Computed values

* Y4CuZn [P4/mmm]: MACE-MPA-0 (machine-learned potential) elastic modulus C44 32.19 GPa, Poisson's ratio (Voigt–Reuss–Hill average) 0.281, longitudinal acoustic velocity (polycrystalline average) 4.083 km/s, aggregate shear-wave velocity VS 2.253 km/s, θD^el 252.6 K
* MgY2Cu [P4/mmm]: MACE-MPA-0 (machine-learned potential) elastic modulus C44 36.43 GPa, Poisson's ratio (Voigt–Reuss–Hill average) 0.292, longitudinal acoustic velocity (polycrystalline average) 4.269 km/s, aggregate shear-wave velocity VS 2.313 km/s, θD^el 264.9 K
* Sr2CuN2 [I4/mmm]: PET-MAD-S 1.6 (machine-learned potential) elastic modulus C44 28.30 GPa, Poisson's ratio (Voigt–Reuss–Hill average) 0.283, longitudinal acoustic velocity (polycrystalline average) 5.113 km/s, aggregate shear-wave velocity VS 2.814 km/s, θD^el 354.7 K
* Nb2V3Fe [R-3m]: hybrid DFT (HSE06) elastic modulus C44 92.41 GPa, Poisson's ratio (Voigt–Reuss–Hill average) 0.329, longitudinal acoustic velocity (polycrystalline average) 6.703 km/s, aggregate shear-wave velocity VS 3.381 km/s, θD^el 465.4 K
* CsK2CeCl6 [R3]: DFT (r2SCAN) elastic modulus C44 5.57 GPa, highest spin moment of any atom 0.995 μ_B, Poisson's ratio (Voigt–Reuss–Hill average) 0.358, longitudinal acoustic velocity (polycrystalline average) 2.786 km/s, aggregate shear-wave velocity VS 1.310 km/s, θD^el 131.4 K
* PdSnTe2 [R-3m]: PET-OMAD-S (machine-learned potential) elastic modulus C44 49.14 GPa, Poisson's ratio (Voigt–Reuss–Hill average) 0.324, longitudinal acoustic velocity (polycrystalline average) 3.588 km/s, aggregate shear-wave velocity VS 1.833 km/s, θD^el 209.3 K
* HgCd4Se5 [R3m]: PET-MAD-S 1.6 (machine-learned potential) elastic modulus C44 12.60 GPa, Poisson's ratio (Voigt–Reuss–Hill average) 0.361, longitudinal acoustic velocity (polycrystalline average) 3.351 km/s, aggregate shear-wave velocity VS 1.562 km/s, θD^el 170.3 K
* Ti2AuAgAl2 [P-6m2]: PET-OMAD-S (machine-learned potential) elastic modulus C44 43.70 GPa, Poisson's ratio (Voigt–Reuss–Hill average) 0.310, longitudinal acoustic velocity (polycrystalline average) 5.004 km/s, aggregate shear-wave velocity VS 2.624 km/s, θD^el 346.8 K
* Hg4Mg3Se2Te5 [R3m]: PET-OMat-S (machine-learned potential) elastic modulus C44 10.32 GPa, Poisson's ratio (Voigt–Reuss–Hill average) 0.342, longitudinal acoustic velocity (polycrystalline average) 2.995 km/s, aggregate shear-wave velocity VS 1.468 km/s, θD^el 151.7 K
* HfTi3Ge2C6 [P3m1]: PET-MAD-S 1.6+D3(BJ) (machine-learned potential) elastic modulus C44 49.08 GPa, Poisson's ratio (Voigt–Reuss–Hill average) 0.303, longitudinal acoustic velocity (polycrystalline average) 6.607 km/s, aggregate shear-wave velocity VS 3.511 km/s, θD^el 496.0 K
* MgRh5 [P-62m]: MACE-MPA-0 (machine-learned potential) elastic modulus C44 64.43 GPa, Poisson's ratio (Voigt–Reuss–Hill average) 0.310, longitudinal acoustic velocity (polycrystalline average) 5.407 km/s, aggregate shear-wave velocity VS 2.838 km/s, θD^el 389.1 K
* In2GaAlSb4 [I-4]: PET-OMat-S+D3(BJ) (machine-learned potential) elastic modulus C44 29.80 GPa, largest normal-mode wavenumber at the simulation cell's Brillouin-zone center 308.1 cm-1, Poisson's ratio (Voigt–Reuss–Hill average) 0.291, Vickers hardness HV from an empirical formula 3.386 GPa, longitudinal acoustic velocity (polycrystalline average) 3.785 km/s, aggregate shear-wave velocity VS 2.056 km/s
* In2GeTe [I-42d]: PET-MAD-S 1.6 (machine-learned potential) elastic modulus C44 27.33 GPa, Poisson's ratio (Voigt–Reuss–Hill average) 0.306, longitudinal acoustic velocity (polycrystalline average) 3.594 km/s, aggregate shear-wave velocity VS 1.899 km/s, θD^el 198.2 K
* Ga3BP4 [P-4m2]: GFN1-xTB (tight binding) elastic modulus C44 51.93 GPa, Poisson's ratio (Voigt–Reuss–Hill average) 0.280, Vickers hardness HV from an empirical formula 6.581 GPa, longitudinal acoustic velocity (polycrystalline average) 6.285 km/s, aggregate shear-wave velocity VS 3.476 km/s, θD^el 426.3 K
* CdIn2PbAs4 [I-42m]: DFT (PBEsol) elastic modulus C44 30.72 GPa, Poisson's ratio (Voigt–Reuss–Hill average) 0.311, longitudinal acoustic velocity (polycrystalline average) 3.669 km/s, aggregate shear-wave velocity VS 1.923 km/s, θD^el 208.8 K
* RbBaSb [P63/mmc]: DFT (PBEsol) elastic modulus C44 12.60 GPa, Poisson's ratio (Voigt–Reuss–Hill average) 0.303, longitudinal acoustic velocity (polycrystalline average) 2.708 km/s, aggregate shear-wave velocity VS 1.439 km/s, θD^el 140.5 K
* Ca2SbBr [P4/mmm]: AM05 elastic modulus C44 16.39 GPa, Poisson's ratio (Voigt–Reuss–Hill average) 0.237, longitudinal acoustic velocity (polycrystalline average) 4.128 km/s, aggregate shear-wave velocity VS 2.425 km/s, θD^el 256.9 K
* Cd3HgZn3S7 [R3m]: Stillinger-Weber (force field) elastic modulus C44 30.32 GPa, Poisson's ratio (Voigt–Reuss–Hill average) 0.300, longitudinal acoustic velocity (polycrystalline average) 5.011 km/s, aggregate shear-wave velocity VS 2.676 km/s, θD^el 315.0 K
* NiAlCu2 [I-4m2]: MACE-MPA-0 (machine-learned potential) elastic modulus C44 106.9 GPa, Poisson's ratio (Voigt–Reuss–Hill average) 0.323, longitudinal acoustic velocity (polycrystalline average) 5.504 km/s, aggregate shear-wave velocity VS 2.812 km/s, θD^el 409.9 K
* NaCa2AgBr6 [R3]: DFT (PBEsol) elastic modulus C44 10.02 GPa, Poisson's ratio (Voigt–Reuss–Hill average) 0.368, longitudinal acoustic velocity (polycrystalline average) 3.160 km/s, aggregate shear-wave velocity VS 1.445 km/s, θD^el 157.1 K
* NbV2Au3 [P4/mmm]: MACE-MPA-0 (machine-learned potential) elastic modulus C44 100.5 GPa, Poisson's ratio (Voigt–Reuss–Hill average) 0.329, longitudinal acoustic velocity (polycrystalline average) 4.326 km/s, aggregate shear-wave velocity VS 2.185 km/s, θD^el 286.6 K
* ScAgNiSn [F-43m]: DFT (PBEsol) elastic modulus C44 58.99 GPa, Drude ħω_p (rms average over x, y and z) 3.767 eV, mean ρ0 × λ over crystal directions 16.59 10⁻¹⁶ Ω m², Poisson's ratio (Voigt–Reuss–Hill average) 0.391
* K5AuSb2 [R-3m]: MACE-MPA-0+D3(BJ) (machine-learned potential) elastic modulus C44 3.59 GPa, Poisson's ratio (Voigt–Reuss–Hill average) 0.327
* Ba4AsP [P4/mmm]: MACE-MPA-0 (machine-learned potential) elastic modulus C44 4.82 GPa, Poisson's ratio (Voigt–Reuss–Hill average) 0.360, longitudinal acoustic velocity (polycrystalline average) 2.922 km/s, aggregate shear-wave velocity VS 1.368 km/s, θD^el 134.8 K
* MgHgO2 [R-3m]: vdW-DF-C09 elastic modulus C44 -6.41 GPa
* Mn8B3C [P422]: MACE-MPA-0 (machine-learned potential) elastic modulus C44 163.6 GPa, Poisson's ratio (Voigt–Reuss–Hill average) 0.222, longitudinal acoustic velocity (polycrystalline average) 7.578 km/s, aggregate shear-wave velocity VS 4.529 km/s, θD^el 727.4 K
* SnPtGe [F-43m]: DFT (PBEsol) elastic modulus C44 13.76 GPa, Drude ħω_p (rms average over x, y and z) 5.909 eV, mean ρ0 × λ over crystal directions 12.60 10⁻¹⁶ Ω m², Poisson's ratio (Voigt–Reuss–Hill average) 0.429, longitudinal acoustic velocity (polycrystalline average) 3.648 km/s, aggregate shear-wave velocity VS 1.285 km/s
* Hg3Mg3Se5Te [P3m1]: DFT (PBEsol) elastic modulus C44 11.26 GPa, Poisson's ratio (Voigt–Reuss–Hill average) 0.372, longitudinal acoustic velocity (polycrystalline average) 3.322 km/s, aggregate shear-wave velocity VS 1.500 km/s, θD^el 164.7 K
* VSe [P-6m2]: PET-OMAD-S (machine-learned potential) elastic modulus C44 117.7 GPa, Poisson's ratio (Voigt–Reuss–Hill average) 0.237, longitudinal acoustic velocity (polycrystalline average) 6.110 km/s, aggregate shear-wave velocity VS 3.587 km/s, θD^el 481.8 K
* Ti3Mg2 [R-3m]: PET-OMat-S (machine-learned potential) elastic modulus C44 25.94 GPa, Poisson's ratio (Voigt–Reuss–Hill average) 0.344, longitudinal acoustic velocity (polycrystalline average) 5.109 km/s, aggregate shear-wave velocity VS 2.493 km/s, θD^el 312.4 K
* BeCu2Br4 [I-42m]: MACE-MPA-0 (machine-learned potential) elastic modulus C44 16.64 GPa, Poisson's ratio (Voigt–Reuss–Hill average) 0.281, longitudinal acoustic velocity (polycrystalline average) 3.122 km/s, aggregate shear-wave velocity VS 1.724 km/s, θD^el 195.1 K
* MgIrNi2C [P4/mmm]: PET-OMat-S (machine-learned potential) elastic modulus C44 55.59 GPa, Poisson's ratio (Voigt–Reuss–Hill average) 0.323, longitudinal acoustic velocity (polycrystalline average) 5.501 km/s, aggregate shear-wave velocity VS 2.813 km/s, θD^el 409.4 K